DFT results

ordered Cu2Te0.5Se2.5 (I4/m, #87) by SevenNet-l3i5 (machine-learned potential) => incompressibility 78 GPa
Zr4ZnC2Sb (P-6m2, #187) by MACE-MPA-0 (machine-learned potential) => mean atomic volume 17.5 Å³ per atom
Ni3AgAu2In6 (R-3, #148), +3% biaxial strain in the (0001) plane by PET-MAD-S 1.6 (machine-learned potential) (remark: without LO-TO splitting) => maximum zone-center phonon frequency (no LO-TO splitting) 225 cm-1
BeMgCd2Te4 (Cm, #8) by GGA-PBEsol => hole conductivity effective mass (directional harmonic mean) 0.255 m_e, GH 16.47 GPa, Hill-averaged Young's modulus 43.80 GPa, frequency of the highest optical mode at Γ in the computed cell 435.0 cm-1, energy relative to the composition-weighted average of BeCd3Te4 and BeMg3Te4 in their Cm forms 2.240 meV per atom, Poisson's ratio νH in the Hill approximation 0.330
Zr4SiGe7 (Cm) by PET-MAD-S 1.6 (machine-learned potential) => mean atomic volume 18.2 Å³ per atom
RhAg2Ga (P4/mmm) by PET-MAD-S 1.6 (machine-learned potential) => lowest optical-branch frequency at the BZ center (negative for an imaginary mode) 95.43 cm-1
Ta3W2Cu (P4/mmm, #123) by vdW-DF-C09 => mean atomic volume 16.0 Å³ per atom
Sc2InTe (R3m) by GGA-PBEsol => density of electronic states g(E) within roughly 0.2 eV on either side of the Fermi level 0.789 states/eV per atom, GH 28.97 GPa, Hill-averaged Young's modulus 75.56 GPa, C11 88.85 GPa, C12 41.55 GPa, C13 54.50 GPa
Pb5S2Se3 (I4/mmm), +3% biaxial strain in the (001) plane, other dimensions held by AM05 => elastic strain energy 20.46 meV per atom, mean in-plane stress σ∥ (positive = tensile) 3.656 GPa
Ca4SSe3 (Cmmm), -2.4% biaxial strain in the (001) plane by r²SCAN => elastic strain energy 10.89 meV per atom, mean in-plane stress σ∥ (positive = tensile) -2.977 GPa
manganese disilicide (I4/mcm, #140) by r²SCAN+rVV10 => mean atomic volume 12.2 Å³ per atom
Ga2Sb2S3Te3 (R-3m) by optB88-vdW => calculated band-gap energy 0.00 eV
NaHgSbS4 (I-4, #82) by WC => calculated band-gap energy 1.60 eV
iron diphosphide (Immm, #71) by PET-OMat-S (machine-learned potential) => E_f -0.24 eV atom⁻¹ [measured: FeP2 (Pnnm): formation enthalpy -46 kcal/mol (298 K)]
Ta2NbRu (P4/mmm) by PET-OMAD-S (machine-learned potential) => lowest optical-branch frequency at the BZ center (negative for an imaginary mode) 115.0 cm-1
Nb5In (P4/mmm, #123), +3.6% biaxial strain in the (001) plane, other dimensions held by GGA-PBEsol => density of electronic states g(E) within roughly 0.2 eV on either side of the Fermi level 0.812 states/eV per atom, elastic strain energy 51.95 meV per atom, mean in-plane stress σ∥ (positive = tensile) 11.81 GPa